crystal; method; remark; closest Ru separation at the energetically most favourable adsorption site [angstrom]; adatom height at the lowest-energy site, relative to the outermost atom of the clean surface [angstrom]; Bader charge in the ground-state adsorption site [e]; adatom spin moment magnitude (Hirshfeld) at the preferred adsorption site [Bohr magnetons]
Na/Ru(0001) (single adatom); r²SCAN+rVV10; the program warned about an electronic state; 3.05; 2.63; 0.83; 0.00